Relaxed structures from a DFT study of these cases:
- the reaction Sn(CF3COO)3* + F* + CF3COOH(g) → Sn(CF3COO)4* + HF(g) at a top Sn atom (originally bonded to 6 F) on SnF4(001)
- the reaction Sn(CF3COO)4* → Sn vacancy + Sn(CF3COO)4(g) at a top Sn atom (originally bonded to 6 F) on SnF4(001)
- the reaction Sn* + 4 F* → Sn vacancy + SnF4(g) at a top Sn atom (originally bonded to 6 F) on SnF4(001)
- the reaction Sn* + 4 F* + 4 CF3COOH(g) → Sn vacancy + Sn(CF3COO)4(g) + 4 HF(g) at a top Sn atom (originally bonded to 6 F) on SnF4(001)
- the etch reaction SnF4(s) + 4 CF3COOH(g) → Sn(CF3COO)4(g) + 4 HF(g) of bulk SnF4 (I4/mmm)
- a top Sn atom (originally bonded to 6 F) carrying 3 CF3COO (the surface has 3 F fewer) on SnF4(001)
- a top Sn atom (originally bonded to 6 F) carrying 4 CF3COO (the surface has 4 F fewer) on SnF4(001)

They can include metastable forms and reference structures, such as a clean host or a free molecule. Learned potentials proposed many of the starting structures, and made any amorphous part.

A slab (C8F128O8Sn30), relaxed in r2SCAN+rVV10 with the first 40 atoms held:
174
Lattice="12.8433 0 0 0.0001 12.8432 0 0 0 30" pbc="T T F"
F 6.421 -0.001 6
F 2.568 1.284 6
F 11.558 2.568 6
F 7.705 3.852 6
F 3.853 5.136 6
F 0 6.421 6
F 8.99 7.705 6
F 5.137 8.99 6
F 1.284 10.274 6
F 10.274 11.558 6
Sn 6.421 -0.001 7.871
F 4.495 0.642 7.851
F 10.916 0.641 7.852
Sn 2.568 1.284 7.872
F 0.641 1.926 7.852
F 7.064 1.926 7.851
Sn 11.558 2.568 7.872
F 3.21 3.21 7.852
F 9.632 3.211 7.852
Sn 7.705 3.852 7.872
F 5.779 4.495 7.852
F 12.201 4.494 7.852
Sn 3.852 5.137 7.872
F 1.926 5.779 7.852
F 8.348 5.779 7.852
Sn -0.001 6.421 7.871
F 4.495 7.063 7.851
F 10.916 7.063 7.852
Sn 8.99 7.705 7.872
F 0.642 8.347 7.852
F 7.063 8.348 7.852
Sn 5.137 8.989 7.872
F 3.21 9.632 7.852
F 9.633 9.632 7.852
Sn 1.284 10.274 7.872
F 5.779 10.916 7.852
F 12.201 10.916 7.852
Sn 10.274 11.558 7.872
F 1.927 12.2 7.852
F 8.348 12.2 7.852
F 0.006 0.006 9.777
F 2.568 1.285 9.762
F 8.989 1.272 9.82
F 11.564 2.566 9.763
F 1.294 3.841 9.784
F 7.7 3.849 9.76
F 3.853 5.13 9.761
F 10.276 5.137 9.783
F 0.002 6.419 9.762
F 6.413 6.425 9.833
F 2.58 7.712 9.816
F 8.987 7.706 9.762
F 5.14 8.993 9.761
F 11.553 8.991 9.786
F 1.281 10.283 9.762
F 7.699 10.272 9.849
F 10.273 11.557 9.762
F 6.421 12.84 9.758
F 5.129 2.558 9.852
F 3.858 11.563 9.863
Sn 0.003 -0.001 11.664
F 10.913 0.626 11.678
Sn 8.996 1.283 11.711
F 0.659 1.927 11.715
F 7.058 1.882 11.725
Sn 5.142 2.563 11.743
F 3.211 3.186 11.736
F 9.594 3.222 11.666
Sn 1.291 3.859 11.671
F 5.794 4.483 11.714
F 12.201 4.493 11.676
Sn 10.272 5.135 11.673
F 1.952 5.774 11.67
F 8.344 5.771 11.693
Sn 6.418 6.418 11.724
F 4.497 7.061 11.729
F 10.903 7.065 11.675
Sn 2.571 7.709 11.707
F 7.044 8.348 11.736
F 0.646 8.366 11.677
Sn 11.557 8.987 11.675
F 3.227 9.624 11.712
F 9.634 9.644 11.705
Sn 7.702 10.269 11.739
F 12.193 10.918 11.69
F 1.936 12.232 11.71
F 8.291 12.22 11.739
F 4.549 0.622 11.763
F 5.79 10.95 11.761
Sn 3.85 11.553 11.754
F 12.831 0.001 13.547
F 11.421 2.585 13.535
F 8.969 1.301 13.602
F 5.222 2.534 13.631
F 1.299 3.891 13.557
F 10.242 5.14 13.561
F 6.45 6.364 13.612
F 0.013 6.457 13.554
F 2.548 7.679 13.593
F 8.958 7.724 13.641
F 11.545 8.989 13.562
F 1.362 10.295 13.615
F 7.685 10.298 13.625
F 3.867 11.556 13.64
F 7.699 3.749 13.704
F 3.93 5.107 13.667
F 5.1 8.993 13.744
F 10.132 11.631 13.658
F 2.786 1.226 13.786
F 0.635 1.992 15.217
F 12.168 4.544 15.341
F 12.157 10.89 15.319
Sn 11.586 2.604 15.417
Sn 0.002 6.445 15.445
F 11.084 0.647 15.523
F 1.925 5.757 15.538
F 8.375 5.751 15.538
F 4.487 7.099 15.547
F 10.917 7.113 15.481
Sn 8.976 7.734 15.53
F 0.666 8.344 15.467
Sn 1.247 10.299 15.503
Sn 10.277 11.596 15.54
F 3.288 3.231 15.576
Sn 7.736 3.843 15.583
Sn 3.877 5.191 15.554
F 7.047 8.284 15.623
Sn 5.153 9.11 15.644
F 9.547 9.688 15.561
F 1.748 12.276 15.599
Sn 2.501 1.34 15.651
F 9.668 3.254 15.655
F 5.825 4.45 15.695
F 3.158 9.701 15.709
F 5.744 10.924 15.816
F 8.497 12.531 15.854
F 7.29 1.921 16.026
O 4.314 0.601 16.31
F 11.831 2.821 17.272
F 12.804 6.386 17.318
C 4.677 0.141 17.416
F 2.03 1.726 17.438
F 3.893 5.144 17.431
F 9.053 7.648 17.402
F 0.957 10.211 17.354
F 10.536 11.405 17.394
F 5.065 8.794 17.504
Sn 7.812 0.576 17.633
O 7.853 4.182 17.583
O 5.856 0.105 17.814
O 9.688 1.209 17.769
O 7.911 11.285 18.07
F 2.546 12.073 18.054
F 12.214 0.469 18.388
C 3.737 12.407 18.521
O 7.108 2.325 18.647
C 7.48 3.509 18.594
C 10.221 1.754 18.867
F 4.306 11.327 19.044
C 7.97 11.539 19.301
C 11.457 0.958 19.37
F 3.606 0.491 19.468
O 9.8 2.702 19.464
O 7.941 12.735 19.699
F 6.16 4.977 19.817
F 8.507 9.291 19.77
C 7.35 4.36 19.887
F 8.306 5.27 19.955
F 10.986 12.758 20.083
F 12.208 1.708 20.159
C 8.015 10.388 20.321
F 6.763 10.155 20.728
F 7.376 3.592 20.962
F 8.756 10.729 21.37

A slab (C8F128O8Sn30), relaxed in r2SCAN+rVV10 with the first 40 atoms held:
174
Lattice="12.8433 0 0 0.0001 12.8432 0 0 0 30" pbc="T T F"
F 6.421 -0.001 6
F 2.568 1.284 6
F 11.558 2.568 6
F 7.705 3.852 6
F 3.853 5.136 6
F 0 6.421 6
F 8.99 7.705 6
F 5.137 8.99 6
F 1.284 10.274 6
F 10.274 11.558 6
Sn 6.421 -0.001 7.871
F 4.495 0.642 7.851
F 10.916 0.641 7.852
Sn 2.568 1.284 7.872
F 0.641 1.926 7.852
F 7.064 1.926 7.851
Sn 11.558 2.568 7.872
F 3.21 3.21 7.852
F 9.632 3.211 7.852
Sn 7.705 3.852 7.872
F 5.779 4.495 7.852
F 12.201 4.494 7.852
Sn 3.852 5.137 7.872
F 1.926 5.779 7.852
F 8.348 5.779 7.852
Sn -0.001 6.421 7.871
F 4.495 7.063 7.851
F 10.916 7.063 7.852
Sn 8.99 7.705 7.872
F 0.642 8.347 7.852
F 7.063 8.348 7.852
Sn 5.137 8.989 7.872
F 3.21 9.632 7.852
F 9.633 9.632 7.852
Sn 1.284 10.274 7.872
F 5.779 10.916 7.852
F 12.201 10.916 7.852
Sn 10.274 11.558 7.872
F 1.927 12.2 7.852
F 8.348 12.2 7.852
F 0.005 0.006 9.777
F 2.567 1.285 9.762
F 8.988 1.273 9.82
F 11.564 2.566 9.763
F 1.293 3.842 9.783
F 7.7 3.849 9.76
F 3.852 5.13 9.761
F 10.276 5.138 9.783
F 0.002 6.42 9.762
F 6.413 6.426 9.831
F 2.579 7.713 9.815
F 8.987 7.707 9.762
F 5.139 8.993 9.761
F 11.552 8.992 9.786
F 1.28 10.283 9.762
F 7.698 10.272 9.849
F 10.273 11.558 9.762
F 6.42 12.841 9.758
F 5.128 2.559 9.851
F 3.857 11.563 9.862
Sn 0.002 0 11.664
F 10.912 0.627 11.678
Sn 8.995 1.283 11.711
F 0.658 1.928 11.714
F 7.057 1.882 11.725
Sn 5.14 2.564 11.742
F 3.209 3.187 11.735
F 9.594 3.223 11.666
Sn 1.29 3.86 11.67
F 5.793 4.484 11.713
F 12.2 4.494 11.675
Sn 10.271 5.136 11.672
F 1.95 5.775 11.67
F 8.344 5.773 11.693
Sn 6.417 6.419 11.722
F 4.496 7.061 11.726
F 10.902 7.065 11.675
Sn 2.57 7.71 11.706
F 7.044 8.348 11.735
F 0.645 8.367 11.677
Sn 11.556 8.988 11.675
F 3.226 9.625 11.71
F 9.633 9.645 11.706
Sn 7.701 10.27 11.739
F 12.192 10.919 11.691
F 1.935 12.232 11.709
F 8.291 12.221 11.739
F 4.547 0.623 11.762
F 5.789 10.952 11.759
Sn 3.849 11.554 11.753
F 12.829 0.003 13.547
F 11.419 2.588 13.536
F 8.968 1.303 13.602
F 5.221 2.534 13.63
F 1.296 3.891 13.556
F 10.242 5.141 13.561
F 6.448 6.366 13.61
F 0.01 6.458 13.555
F 2.549 7.68 13.592
F 8.959 7.727 13.644
F 11.544 8.989 13.561
F 1.363 10.295 13.615
F 7.681 10.298 13.625
F 3.868 11.556 13.639
F 7.702 3.753 13.699
F 3.924 5.107 13.665
F 5.096 8.993 13.746
F 10.128 11.632 13.659
F 2.782 1.228 13.785
F 0.633 1.993 15.219
F 12.166 4.546 15.344
F 12.157 10.89 15.314
Sn 11.584 2.606 15.418
Sn 0 6.447 15.447
F 11.081 0.65 15.526
F 1.923 5.757 15.539
F 8.376 5.754 15.537
F 4.483 7.097 15.546
F 10.916 7.116 15.486
Sn 8.974 7.737 15.533
F 0.666 8.345 15.466
Sn 1.245 10.3 15.503
Sn 10.278 11.598 15.541
Sn 2.499 1.34 15.649
F 3.284 3.231 15.575
Sn 7.734 3.846 15.579
Sn 3.874 5.19 15.551
F 7.044 8.281 15.623
Sn 5.15 9.106 15.647
F 9.546 9.691 15.566
F 1.744 12.277 15.596
F 9.667 3.258 15.661
F 5.822 4.451 15.684
F 3.156 9.703 15.714
F 5.741 10.919 15.822
F 8.498 12.532 15.859
F 7.292 1.923 16.02
O 4.314 0.602 16.303
F 11.832 2.82 17.273
F 12.803 6.389 17.319
C 4.679 0.133 17.405
F 2.032 1.724 17.438
F 3.895 5.142 17.428
F 9.049 7.652 17.404
F 0.951 10.212 17.353
F 10.546 11.414 17.394
F 5.063 8.785 17.506
Sn 7.81 0.581 17.634
O 7.837 4.187 17.578
O 5.858 0.093 17.8
O 9.685 1.216 17.777
F 2.545 12.073 18.046
O 7.924 11.291 18.082
F 12.202 0.487 18.432
C 3.741 12.392 18.509
O 7.089 2.327 18.634
C 7.461 3.512 18.587
C 10.207 1.782 18.87
F 4.306 11.303 19.016
C 7.964 11.552 19.312
C 11.442 1.002 19.397
O 9.775 2.737 19.448
F 3.623 0.467 19.467
O 7.926 12.751 19.702
F 6.116 4.953 19.811
F 8.318 9.264 19.776
C 7.316 4.358 19.88
F 8.256 5.285 19.95
F 10.967 12.823 20.138
F 12.188 1.775 20.169
C 8.008 10.416 20.348
F 6.797 10.32 20.907
F 7.356 3.589 20.954
F 8.901 10.697 21.293

A slab (C8F128O8Sn30), relaxed in r2SCAN+rVV10 with the first 40 atoms held:
174
Lattice="12.8433 0 0 0.0001 12.8432 0 0 0 30" pbc="T T F"
F 6.421 -0.001 6
F 2.568 1.284 6
F 11.558 2.568 6
F 7.705 3.852 6
F 3.853 5.136 6
F 0 6.421 6
F 8.99 7.705 6
F 5.137 8.99 6
F 1.284 10.274 6
F 10.274 11.558 6
Sn 6.421 -0.001 7.871
F 4.495 0.642 7.851
F 10.916 0.641 7.852
Sn 2.568 1.284 7.872
F 0.641 1.926 7.852
F 7.064 1.926 7.851
Sn 11.558 2.568 7.872
F 3.21 3.21 7.852
F 9.632 3.211 7.852
Sn 7.705 3.852 7.872
F 5.779 4.495 7.852
F 12.201 4.494 7.852
Sn 3.852 5.137 7.872
F 1.926 5.779 7.852
F 8.348 5.779 7.852
Sn -0.001 6.421 7.871
F 4.495 7.063 7.851
F 10.916 7.063 7.852
Sn 8.99 7.705 7.872
F 0.642 8.347 7.852
F 7.063 8.348 7.852
Sn 5.137 8.989 7.872
F 3.21 9.632 7.852
F 9.633 9.632 7.852
Sn 1.284 10.274 7.872
F 5.779 10.916 7.852
F 12.201 10.916 7.852
Sn 10.274 11.558 7.872
F 1.927 12.2 7.852
F 8.348 12.2 7.852
F 0.007 0.005 9.775
F 2.568 1.285 9.762
F 8.988 1.273 9.816
F 11.564 2.566 9.763
F 1.294 3.842 9.784
F 7.7 3.849 9.76
F 3.852 5.13 9.761
F 10.276 5.137 9.785
F 0.003 6.42 9.762
F 6.413 6.425 9.835
F 2.58 7.711 9.816
F 8.987 7.706 9.761
F 5.14 8.993 9.761
F 11.553 8.991 9.786
F 1.281 10.283 9.762
F 7.699 10.272 9.847
F 10.273 11.557 9.762
F 6.421 12.841 9.758
F 5.129 2.559 9.853
F 3.858 11.563 9.862
F 10.915 0.629 11.674
Sn 8.997 1.283 11.707
F 0.66 1.927 11.712
F 7.059 1.884 11.726
Sn 5.142 2.564 11.744
F 3.211 3.186 11.737
F 9.593 3.223 11.666
Sn 1.291 3.858 11.671
F 5.794 4.483 11.716
F 12.201 4.494 11.676
Sn 10.272 5.136 11.674
F 1.952 5.774 11.673
F 8.344 5.771 11.694
Sn 6.419 6.418 11.726
F 4.497 7.06 11.729
F 10.902 7.065 11.676
Sn 2.572 7.709 11.707
F 7.045 8.348 11.737
F 0.646 8.366 11.678
Sn 11.558 8.987 11.674
F 3.228 9.624 11.711
F 9.633 9.641 11.705
Sn 7.703 10.27 11.737
F 12.195 10.918 11.689
F 1.937 12.232 11.708
F 8.29 12.221 11.736
Sn 0.004 12.842 11.662
F 4.549 0.622 11.763
F 5.79 10.949 11.758
Sn 3.851 11.553 11.753
F 12.833 0.003 13.545
F 11.426 2.588 13.532
F 8.973 1.304 13.598
F 5.223 2.532 13.632
F 1.297 3.889 13.557
F 10.241 5.139 13.564
F 6.45 6.366 13.614
F 0.007 6.457 13.556
F 2.549 7.679 13.593
F 8.956 7.712 13.648
F 11.544 8.987 13.561
F 1.364 10.295 13.614
F 7.685 10.3 13.623
F 3.868 11.555 13.639
F 10.14 11.631 13.639
F 7.696 3.757 13.713
F 3.932 5.104 13.67
F 5.099 8.991 13.747
F 2.785 1.225 13.79
F 0.634 1.992 15.225
F 12.166 4.543 15.344
F 12.158 10.892 15.314
Sn 11.584 2.603 15.415
Sn -0.001 6.445 15.447
F 11.087 0.645 15.512
F 1.923 5.756 15.533
F 4.485 7.096 15.548
F 10.913 7.11 15.493
Sn 8.974 7.736 15.537
F 0.663 8.345 15.465
F 9.55 9.688 15.54
Sn 1.246 10.298 15.502
Sn 10.277 11.596 15.522
F 3.29 3.229 15.576
Sn 7.733 3.841 15.593
Sn 3.874 5.189 15.556
F 8.376 5.752 15.565
F 7.045 8.284 15.623
Sn 5.15 9.107 15.647
F 1.744 12.276 15.601
Sn 2.501 1.339 15.654
F 9.665 3.25 15.652
F 5.824 4.453 15.707
F 3.156 9.7 15.712
F 5.736 10.922 15.819
F 8.498 12.538 15.82
F 7.279 1.918 16.022
O 4.311 0.593 16.313
F 11.822 2.82 17.271
F 12.808 6.386 17.32
C 4.672 0.132 17.42
F 2.038 1.729 17.442
F 3.879 5.143 17.433
F 9.049 7.686 17.411
F 0.953 10.207 17.352
F 10.522 11.402 17.378
F 5.06 8.785 17.506
Sn 7.809 0.552 17.611
O 7.856 4.159 17.596
O 9.683 1.194 17.75
O 5.848 0.1 17.823
O 7.893 11.252 17.997
F 2.533 12.077 18.058
F 12.215 0.452 18.346
C 3.731 12.388 18.521
O 7.122 2.291 18.65
C 7.495 3.475 18.605
C 10.222 1.729 18.849
F 4.293 11.292 19.019
C 7.981 11.477 19.232
C 11.466 0.936 19.338
F 3.618 0.455 19.486
O 9.803 2.67 19.459
O 7.971 12.662 19.658
C 7.375 4.314 19.906
F 6.181 4.926 19.853
F 7.248 9.34 19.876
F 8.327 5.228 19.972
F 12.222 1.691 20.118
F 9.36 9.8 20.084
F 11.009 12.735 20.057
C 8.124 10.286 20.197
F 7.416 3.537 20.974
F 7.917 10.669 21.451

A slab (C8F128O8Sn30), relaxed in r2SCAN+rVV10 with the first 40 atoms held:
174
Lattice="12.8433 0 0 0.0001 12.8432 0 0 0 30" pbc="T T F"
F 6.421 -0.001 6
F 2.568 1.284 6
F 11.558 2.568 6
F 7.705 3.852 6
F 3.853 5.136 6
F 0 6.421 6
F 8.99 7.705 6
F 5.137 8.99 6
F 1.284 10.274 6
F 10.274 11.558 6
Sn 6.421 -0.001 7.871
F 4.495 0.642 7.851
F 10.916 0.641 7.852
Sn 2.568 1.284 7.872
F 0.641 1.926 7.852
F 7.064 1.926 7.851
Sn 11.558 2.568 7.872
F 3.21 3.21 7.852
F 9.632 3.211 7.852
Sn 7.705 3.852 7.872
F 5.779 4.495 7.852
F 12.201 4.494 7.852
Sn 3.852 5.137 7.872
F 1.926 5.779 7.852
F 8.348 5.779 7.852
Sn -0.001 6.421 7.871
F 4.495 7.063 7.851
F 10.916 7.063 7.852
Sn 8.99 7.705 7.872
F 0.642 8.347 7.852
F 7.063 8.348 7.852
Sn 5.137 8.989 7.872
F 3.21 9.632 7.852
F 9.633 9.632 7.852
Sn 1.284 10.274 7.872
F 5.779 10.916 7.852
F 12.201 10.916 7.852
Sn 10.274 11.558 7.872
F 1.927 12.2 7.852
F 8.348 12.2 7.852
F 0.007 0.006 9.777
F 2.568 1.285 9.762
F 8.989 1.273 9.819
F 11.564 2.566 9.763
F 1.294 3.841 9.783
F 7.7 3.849 9.76
F 3.852 5.13 9.761
F 10.276 5.137 9.783
F 0.002 6.419 9.762
F 6.413 6.425 9.833
F 2.58 7.712 9.816
F 8.988 7.706 9.762
F 5.14 8.993 9.761
F 11.553 8.991 9.786
F 1.281 10.283 9.762
F 7.7 10.272 9.848
F 10.274 11.557 9.762
F 6.421 12.841 9.758
F 5.129 2.559 9.852
F 3.857 11.563 9.862
Sn 0.003 -0.001 11.664
F 10.913 0.626 11.676
Sn 8.996 1.283 11.71
F 0.659 1.927 11.715
F 7.058 1.882 11.726
Sn 5.142 2.564 11.743
F 3.211 3.186 11.736
F 9.593 3.223 11.666
Sn 1.291 3.859 11.671
F 5.794 4.484 11.715
F 12.2 4.493 11.676
Sn 10.272 5.135 11.672
F 1.952 5.774 11.671
F 8.344 5.771 11.693
Sn 6.418 6.418 11.724
F 4.497 7.061 11.727
F 10.903 7.065 11.676
Sn 2.571 7.709 11.706
F 7.045 8.348 11.734
F 0.647 8.367 11.677
Sn 11.557 8.987 11.675
F 3.227 9.624 11.712
F 9.634 9.643 11.706
Sn 7.703 10.269 11.738
F 12.194 10.918 11.689
F 1.936 12.232 11.71
F 8.291 12.22 11.738
F 4.548 0.622 11.763
F 5.79 10.95 11.758
Sn 3.851 11.553 11.753
F 12.829 0 13.547
F 11.419 2.585 13.532
F 8.97 1.301 13.601
F 5.222 2.534 13.631
F 1.299 3.891 13.557
F 10.242 5.139 13.561
F 6.45 6.366 13.612
F 0.014 6.458 13.553
F 2.55 7.68 13.593
F 8.955 7.72 13.64
F 11.545 8.99 13.562
F 1.36 10.296 13.617
F 7.684 10.299 13.624
F 3.869 11.554 13.639
F 7.7 3.75 13.705
F 3.929 5.108 13.668
F 5.102 8.993 13.747
F 10.134 11.63 13.654
F 2.786 1.226 13.787
F 0.633 1.99 15.213
F 12.169 4.543 15.338
F 12.158 10.891 15.326
Sn 11.584 2.603 15.414
Sn 0.001 6.445 15.445
F 11.084 0.646 15.523
F 1.925 5.76 15.538
F 8.374 5.75 15.544
F 4.488 7.099 15.549
F 10.916 7.11 15.479
Sn 8.976 7.733 15.53
F 0.663 8.345 15.469
Sn 1.247 10.299 15.505
Sn 10.276 11.595 15.536
F 3.285 3.233 15.576
Sn 7.734 3.841 15.585
Sn 3.876 5.192 15.555
F 7.048 8.285 15.627
Sn 5.153 9.11 15.647
F 9.549 9.686 15.554
F 1.748 12.276 15.601
Sn 2.499 1.342 15.651
F 9.667 3.253 15.657
F 5.823 4.449 15.694
F 3.157 9.699 15.709
F 5.738 10.925 15.82
F 8.498 12.536 15.847
F 7.286 1.92 16.026
O 4.31 0.604 16.311
F 11.832 2.82 17.268
F 12.8 6.384 17.317
C 4.674 0.144 17.418
F 2.026 1.731 17.437
F 3.893 5.145 17.431
F 9.059 7.653 17.401
F 0.962 10.21 17.356
F 10.518 11.403 17.393
F 5.064 8.795 17.508
Sn 7.812 0.569 17.629
O 7.845 4.176 17.585
O 5.852 0.109 17.816
O 9.687 1.207 17.768
O 7.886 11.268 18.041
F 2.541 12.083 18.059
F 12.205 0.465 18.386
C 3.734 12.411 18.524
O 7.113 2.313 18.649
C 7.477 3.499 18.597
C 10.221 1.764 18.859
F 4.301 11.327 19.043
C 7.951 11.509 19.274
C 11.462 0.98 19.366
F 3.609 0.493 19.473
O 9.797 2.715 19.45
F 7.926 9.185 19.693
O 7.945 12.702 19.683
F 6.136 4.944 19.821
C 7.337 4.349 19.889
F 8.277 5.275 19.954
F 12.225 1.75 20.124
F 10.998 12.801 20.111
C 8.027 10.358 20.294
F 9.193 10.429 20.937
F 7.379 3.582 20.964
F 7.035 10.491 21.175

A slab (C8F128O8Sn30), relaxed in r2SCAN+rVV10 with the first 40 atoms held:
174
Lattice="12.8433 0 0 0.0001 12.8432 0 0 0 30" pbc="T T F"
F 6.421 -0.001 6
F 2.568 1.284 6
F 11.558 2.568 6
F 7.705 3.852 6
F 3.853 5.136 6
F 0 6.421 6
F 8.99 7.705 6
F 5.137 8.99 6
F 1.284 10.274 6
F 10.274 11.558 6
Sn 6.421 -0.001 7.871
F 4.495 0.642 7.851
F 10.916 0.641 7.852
Sn 2.568 1.284 7.872
F 0.641 1.926 7.852
F 7.064 1.926 7.851
Sn 11.558 2.568 7.872
F 3.21 3.21 7.852
F 9.632 3.211 7.852
Sn 7.705 3.852 7.872
F 5.779 4.495 7.852
F 12.201 4.494 7.852
Sn 3.852 5.137 7.872
F 1.926 5.779 7.852
F 8.348 5.779 7.852
Sn -0.001 6.421 7.871
F 4.495 7.063 7.851
F 10.916 7.063 7.852
Sn 8.99 7.705 7.872
F 0.642 8.347 7.852
F 7.063 8.348 7.852
Sn 5.137 8.989 7.872
F 3.21 9.632 7.852
F 9.633 9.632 7.852
Sn 1.284 10.274 7.872
F 5.779 10.916 7.852
F 12.201 10.916 7.852
Sn 10.274 11.558 7.872
F 1.927 12.2 7.852
F 8.348 12.2 7.852
F 6.418 0.001 9.759
F 2.569 1.278 9.761
F 8.977 1.27 9.819
F 5.135 2.549 9.821
F 11.562 2.554 9.761
F 1.282 3.846 9.806
F 7.705 3.849 9.762
F 3.849 5.132 9.761
F 10.282 5.134 9.785
F 0.001 6.424 9.761
F 6.415 6.439 9.812
F 2.575 7.708 9.811
F 8.997 7.72 9.76
F 5.138 8.997 9.761
F 11.558 9.001 9.782
F 1.283 10.277 9.763
F 10.27 11.558 9.762
F 0.003 12.831 9.797
F 7.697 10.289 9.864
F 3.858 11.566 9.866
Sn 12.841 -0.001 11.685
F 10.903 0.61 11.691
Sn 8.989 1.287 11.709
F 0.652 1.917 11.706
F 7.05 1.889 11.739
Sn 5.132 2.577 11.71
F 3.192 3.172 11.701
F 9.652 3.205 11.662
Sn 1.282 3.852 11.697
F 5.766 4.506 11.662
F 12.196 4.48 11.682
Sn 10.271 5.134 11.676
F 1.94 5.77 11.688
F 8.371 5.835 11.652
Sn 6.425 6.423 11.704
F 4.495 7.057 11.721
F 10.915 7.061 11.676
Sn 2.572 7.703 11.701
F 0.639 8.344 11.684
F 7.053 8.353 11.718
Sn 11.556 8.983 11.67
F 3.242 9.619 11.712
F 9.635 9.645 11.713
F 12.18 10.917 11.719
F 1.931 12.23 11.722
F 4.539 0.631 11.775
Sn 7.701 10.272 11.755
F 5.791 10.962 11.777
Sn 3.849 11.557 11.756
F 8.288 12.224 11.761
F 7.777 3.982 13.474
F 12.814 0.007 13.574
F 9.004 1.324 13.598
F 11.533 2.52 13.617
F 5.162 2.623 13.592
F 1.272 3.832 13.586
F 10.294 5.141 13.566
F 0.016 6.356 13.604
F 6.447 6.398 13.591
F 2.54 7.682 13.587
F 11.529 8.958 13.558
F 1.349 10.273 13.556
F 7.702 10.28 13.643
F 3.859 11.556 13.643
F 3.842 5.052 13.654
F 8.948 7.732 13.684
F 5.187 8.972 13.734
F 10.074 11.612 13.704
F 2.704 1.236 13.808
F 12.191 10.833 15.236
F 7.005 2.013 15.413
Sn 7.697 3.766 15.359
F 4.469 7.04 15.447
Sn 1.295 10.241 15.447
F 0.648 1.952 15.49
Sn 11.572 2.538 15.503
F 9.665 3.228 15.522
Sn 3.886 5.124 15.543
Sn 0.017 6.39 15.492
F 10.929 7.046 15.479
F 0.649 8.311 15.45
F 12.193 4.465 15.569
F 5.858 4.592 15.603
F 1.927 5.71 15.578
F 8.394 5.692 15.58
Sn 8.986 7.637 15.567
Sn 5.153 8.998 15.638
F 3.179 9.63 15.569
Sn 10.341 11.49 15.563
F 1.776 12.211 15.596
F 11.023 0.554 15.65
Sn 2.574 1.249 15.692
F 3.285 3.168 15.666
F 7.067 8.206 15.748
F 9.605 9.624 15.671
F 5.784 10.789 15.895
O 4.449 0.523 16.111
F 8.646 12.268 16.286
C 5.08 0.064 17.094
O 6.312 0.24 17.193
F 1.03 10.218 17.305
F 11.492 2.512 17.386
O 7.824 3.918 17.434
F 3.909 5.139 17.42
F 12.816 6.438 17.365
F 9.184 7.637 17.438
F 2.214 1.409 17.536
F 4.833 8.67 17.467
O 11.014 11.216 17.471
O 8.365 1.793 17.789
F 3.239 11.61 17.867
C 8.085 2.942 18.187
C 4.363 12.19 18.269
Sn 7.979 12.624 18.261
O 7.855 10.62 18.388
C 10.866 11.892 18.53
F 5.165 11.27 18.794
O 9.986 12.749 18.765
F 6.963 8.126 18.904
F 0.182 12.532 19.075
F 4.089 0.256 19.204
C 8.516 9.918 19.293
C 12.028 11.768 19.551
C 8.042 3.266 19.705
O 9.612 10.148 19.736
F 12.443 10.522 19.659
C 7.681 8.732 19.841
F 8.359 4.534 19.921
F 7.284 0.19 19.972
F 6.799 3.043 20.14
F 8.89 2.482 20.359
F 8.467 7.841 20.432
F 11.657 12.227 20.734
F 6.837 9.237 20.758
